Computed values

The etch step (*Si)2(*SiCl)SiCl + HCl(g) → (*Si)2SiCl2 + *SiHCl (HCl breaking the Si-Si dimer bond; biaxially strained by +2%) on (100) silicon with a 2×1 dimer reconstruction and every dimer atom singly Cl-terminated (1.23 nm² surface cell) was studied in r2SCAN+rVV10, where its final-state length of the newly formed Si–Cl bond equals 2.06 angstrom and its final-state length of the newly formed Si–H bond equals 1.50 angstrom.
The etch step (*O)Si(CH3)3 + HCl(g) → (*O)SiCl(CH3)2 + CH4(g) (HCl replacing CH3) on α-cristobalite SiO₂(101) with 2.4 -OSi(CH3)3 nm⁻² and 2.4 OH nm⁻² (1.63 nm² surface cell) was studied in r2SCAN+rVV10, where its product-state length of the new Si-Cl bond equals 2.07 angstrom.
The etch step (*Ge)(*GeH)(*Si)SiH + HCl(g) → (*Ge)(*Si)SiHCl + *GeH2 (HCl breaking the Si-Ge dimer bond) on H-terminated Si₀.₅Ge₀.₅(100)-(2×1) surface with one H per dimer atom (one Si at the site coordinated before the step to H at 1.49 Å, Si at 2.36 Å and Ge at 2.40 and 2.45 Å, 1.22 nm² simulation cell) was studied in r2SCAN+rVV10 (remark: one random arrangement of the alloy), where its product-state length of the new Si-Cl bond equals 2.07 angstrom and its product-state length of the new Ge-H bond equals 1.52 angstrom.